Calculated properties

| formula | space group | theory | computed band gap [eV] |
|---|---|---|---|
| LiGaSi$_2$As$_4$ | I$\bar{4}$, No. 82 | r²SCANh | 1.59 |
| HfZrO | Cmmm, No. 65 | r²SCANh | 0.00 |
| Zn$_2$SeS | P$\bar{4}$m2, No. 115 | r2SCAN | 2.16 |
| Mg$_2$SiSe$_4$ | I$\bar{4}$, No. 82 | r²SCAN+rVV10 | 2.78 |
| YAcO3 | Pnma, orthorhombic | HSE06 | 5.83 |
| MgCdTe$_2$ | P$\bar{4}$m2, No. 115 | HSEsol | 2.29 |
| TcAlGe | P4/nmm, No. 129 | HSE06 | 1.09 |
| LiMg4Cd4 | P-3m1 | r2SCAN | 0.00 |